First-principles data

DFT-HSE06 gives He hopping between interstitial positions in cubic boron monoarsenide (path: the lowest for long-range travel, charge 0) (remark: not checked against measurements) a migration energy of 1.27 eV, a migration volume (positive if pressure raises the barrier) of 2.2 Å3, a biaxial strain sensitivity of the activation energy for migration, (001) plane, tension positive of -30 meV/%, a minimum strain derivative of the migration barrier over orientations, uniaxial stress along [110] (tensile strain positive) of -48 meV/% and a (∂Em/∂ε)_max over orientations, uniaxial stress along [110], tension positive of 19 meV/%.

HSE06 on r2SCAN geometries predicts that (110) cleavage of zinc telluride [F4̄3m, cubic] (cleaved between atomic layers 2.16 Å apart, each surface terminated by both Zn and Te) (remark: not checked against measurements) has a relaxed W_sep (1×1 cell, total for the two surfaces) of 0.557 J/m².

DFT-PBEsol gives randomly distributed Al_Si substitutional defects in cobalt disilicide [Fm3̄m, cubic] (Si-site fraction 18%, overall site fraction 12.1/100) an RMS atomic displacement from lattice sites of 0.05 Å and a peak principal strain w.r.t. the perfect crystal of equal volume, any cell, error up to 2 percentage points of 0.2 %.

LAK with a full core hole on r2SCAN geometries predicts that an O atom (neighbours Ga at 1.87 Å (which has 5 O), Zn at 1.90 Å (4 O), In at 2.05 Å (6 O)) in amorphous InGaZnO₄ generated with a cooling rate of 270 K/ps (1 eV broadening applied, energies calibrated with the experimental ZnO peak, for defect-free quenched realization 5 after reorganising to a lower-energy structure) (remark: such values missed their lab check; a learned potential made the glass) has an O K-edge onset energy (σ = 0.25 Mb) of 532.45 eV, a center of gravity of the O K-edge absorption from 528 to 548 eV of 538.62 eV, a location of the 1st of 3 maxima in the O K-edge absorption cross-section of 534.4 eV, an O K-edge NEXAFS peak energy (2nd peak out of 3) of 538.2 eV and an O K-edge XANES peak position (peak 3 of 3) of 541.5 eV.

rev-vdW-DF2 gives the band of the torsion of OH bonded to Si (one mode per cell) at the reacting site before the step Hf-O-H* + SiH(NMe2)3 → Hf-O-SiH(NMe2)2* + HNMe2 (earlier: HfCl4 binds at O-H and loses Cl as HCl, then H2O replaces the grafted group's Cl with OH, releasing HCl (three times)) on alpha-cristobalite SiO₂ (101) surface carrying 4.9 × 10¹⁴ single silanols/cm² (lateral cell size 1.6 nm²) (remark: such values missed their lab check in r2SCAN+rVV10) an ω_harm of 798 cm⁻¹.

BEEF-vdW on rescaled rev-vdW-DF2 geometries gives a substitutional palladium impurity on a host site 2.2 Å below the stepped (211) face of rhodium (remark: the same calculation in rev-vdW-DF2 missed its lab check on pure metals) a formation energy of substitutional Pd on the Rh site (referenced to the elemental solids) of 0.28 eV and a segregation energy relative to the equivalent site 4.5 Å below the surface (negative if this site is favored) of -0.04 eV.

PBEsol on r2SCAN+rVV10 geometries gives a PbZr₀.₅Ti₀.₅O₃(001) thin-film capacitor (polar tetragonal P4mm phase) with Ir-terminated IrAl(001) electrodes at zero bias (short circuit) (17 cation planes thick, ending in PbO, ordered alloy, CsCl-type IrAl strained to fit the film, abrupt single-domain model) (remark: the same calculation in HSE06 missed its lab check; the electrode is strained by up to 5.7%) a Schottky barrier for electrons ΦBn (P away from the contact) of 1.00 eV, a Φn (P pointing toward the interface) of 1.05 eV, a depth of the valence-band maximum below the electrode Fermi level (P away from the interface) of 1.38 eV and a hole barrier height for polarization directed toward the interface of 1.33 eV.

DFT-r2SCAN predicts that the S_N–F_N pair in gallium(III) nitride (spin-polarized, total moment 0 μB at charge state +3 and 1 μB at charge state +2, not the lowest-energy structure but a metastable one at charge state +3) (remark: one charge is never the lowest (negative U); the pair isn't bound at some charges; one vibration describes it poorly; from an extrapolated curve; such barriers missed their lab check, and real ones can be far lower) has a classical barrier for electron capture at charge state +3 (configuration-coordinate diagram) of 0.04 eV, a Marcus barrier for conduction-band electron capture by the +3 charge state of 0.04 eV and a Marcus-theory energy barrier to hole capture, initial charge +2 of 0.00 eV.